DFT results

* gaseous WO2(NEtMe)2, name: bis(ethylmethylamido)dioxotungsten: ωB97M-V//ωB97X-D3(BJ) W 5d contribution to the orbital occupied by the extra electron at the optimized anion geometry 62 %, O 2p contribution to the orbital occupied by the extra electron at the optimized anion geometry 12 %, N 2p contribution to the orbital occupied by the extra electron at the optimized anion geometry 11 %, W 6s contribution to the orbital occupied by the extra electron at the optimized anion geometry 6 %, r_rms of the extra electron's orbital in the relaxed anion 1.7 Å
* (0001) face of beta-Si₃N₄ carrying 6.0 NH₂ sites and 6.0 NH sites per nm², gain peak (mostly the antisymmetric N-H stretch of weakly hydrogen-bonded NH2 bonded to Si) in the infrared difference spectrum (after less before, reacting groups only, field normal to the surface, 20 cm-1 line width) of the step N-H* + Hf(MeCp)2Me(OMe) → N-Hf(MeCp)2(OMe)* + CH4, A_cell = 1.5 nm²: r2SCAN+rVV10 (remark: not checked against measurements; the product may have lower forms) increase in infrared intensity per cell (equivalent single line of the same height) 14 km/mol
* orthorhombic antipolar Hf₀.₅Zr₀.₅O₂ (space group No. 61, Pbca) containing scandium on 6.25% of its cation sites and charge-balancing oxygen vacancies on 1.56% of its O sites, epitaxial constraint: polar phase (001), biaxial strain +3%, orientation of lowest energy for this phase, 1 SQS, Hf₁₅Zr₁₅Sc₂O₆₃: r2SCAN+rVV10 (remark: not checked against measurements) shortest axis of the pseudocubic unit cell 4.896 Å, intermediate-length cell edge in the pseudocubic setting 5.191 Å, longest pseudocubic lattice constant 5.398 Å
* free pair of neutral tungsten and mercury atoms, lowest electronic state found, positive when Hg carries the partial positive charge: scalar-relativistic r2SCAN μ(R = 1 Å) -0.48 D, μ(R = 1.1 Å) -0.89 D, μ(R = 1.2 Å) -1.46 D, μ(R = 1.3 Å) -2.01 D, μ(R = 1.4 Å) -2.23 D, μ(R = 1.5 Å) -0.40 D
* low-k organosilicate glass (SiCOH) with a 2:3 CH3:Si ratio (Si₂₇C₁₈O₄₅H₅₄ supercell), reaction Si-CH3 + HF → Si-F + CH4 of one molecule with one Si-CH3 bond, a single 1.84 Å bond, picked for its low product energy, between the attacked Si (bound to 3 O, 1 C) and the leaving C (bound to 3 H, 1 Si, angles to the bond 107°, 112°, 113°): rev-vdW-DF2 on r2SCAN+rVV10 geometries (remark: not checked against measurements; the glass is a bond-switching model) pre-reaction complex (PRC) formation energy from the free gas molecule and the empty glass host -0.20 eV
* m-Hf₀.₅Zr₀.₅O₂ (001) slab in vacuum (P21/c, 6 cation layers), alternately stacked hafnium and zirconium planes, uncoated: r2SCAN+rVV10 (remark: not checked against measurements) E_surf (mean of both faces) 1.92 J/m², energy with respect to the bulk monoclinic (P21/c) phase 532.9 meV per cation, polymorph energy of the bulk from which the slab was cut, measured from the monoclinic (P21/c) bulk 0.4 meV per cation, magnitude of the vacuum-level offset between the two faces 0.10 eV
* gas-phase reaction AuMe3(CNMe) → AuMe3 + CNMe, CNMe: methyl isocyanide: ωB97M-V//PBE0-D3(BJ) (remark: this method missed its lab check) DH_298 (bond dissociation enthalpy) 133.0 kJ/mol, Gibbs free energy of reaction at 298 K and 1 bar 90 kJ/mol, Gibbs free energy of reaction at 500 K and 1 bar 59 kJ/mol, Gibbs free energy of reaction at 700 K and 1 bar 29 kJ/mol
* bare, unpassivated (100) TiN, surface Ti atom (bonded to 5 N, and to O of the adsorbate; 0.1 Å below the adsorbate-free surface's top heavy atom; one of 2 alike) beside intact adsorbed MeSO3H, θ = 0.86 nm⁻²: r2SCAN on r2SCAN+rVV10 geometries (remark: at best metastable, as a reacted form is lower) ground-state Bader charge of Ti 1.83 e, atoms-in-molecules (AIM) charge on Ti with the core vacancy present and its charge counted 1.45 e, CLS_max − CLS_min for Ti 2p3/2 over like atoms (initial state) 0.12 eV
* wurtzite ZnO (P63mc), Li on Zn's site, charge -1, no free-carrier scattering, 1e20 defects/cm³: PBEsol (partly with r2SCAN force constants) + T-matrix and Boltzmann transport (remark: the same calculation in r2SCAN missed its lab check on dopants that give free carriers; the defect's scattering is probably a little low) average defect scattering rate of 1.5 THz phonons from the force-constant difference alone 0.49 ns⁻¹, average defect scattering rate of 2 THz phonons from the force-constant difference alone 1.5 ns⁻¹, average defect scattering rate of 3 THz phonons from the force-constant difference alone 15 ns⁻¹, average defect scattering rate of 4 THz phonons from the force-constant difference alone 15 ns⁻¹
* bare, unpassivated (110) NiAl, surface Al atom (bonded to 6 Ni and 4 Al, and to O of the adsorbate; 0.1 Å above the adsorbate-free surface's top heavy atom; one of 2 alike) beside intact adsorbed HCOOH, θ = 1.08 nm⁻²: r2SCAN ΔSCF on r2SCAN+rVV10 geometries (remark: its lab check passed, but had no case like this; its calibration, in a metal, may not carry over) binding energy of the Al 2p3/2 photoemission line (zero at the Fermi level, calibrated using one measured line) 72.67 eV
* amorphous oxide of In and Zn in the atomic ratio 2:1, O atom (bonded to 3 In and 1 Zn; to 2 In and 2 Zn without the defect; 2.85 Å from the defect) at an O vacancy holding two H (charge 0; as two H on metals; the missing O was bonded to 2 In and 2 Zn; nearest metals In at 2.1 Å, Zn at 2.2 Å, Zn at 2.3 Å, In at 2.3 Å and Zn at 3.3 Å): r2SCAN (remark: not checked against measurements; a learned potential made the glass; with the core hole its sign may differ) ΔEB(O 1s, initial state) with respect to the pristine-film O average -0.26 eV, defect-induced initial-state shift in the O 1s binding energy of the same atom 0.08 eV
* the gas-phase protolysis Cu(acac)2 + HCOOH → Cu(HCOO)(acac) + Hacac, Hacac: acetylacetone (enol), acac: acetylacetonate: ωB97X-D3(BJ) ΔS_rxn at 298 K and 1 bar 15.8 J/(mol K), zero-point vibrational energy contribution to the heat of reaction 0.6 kJ/mol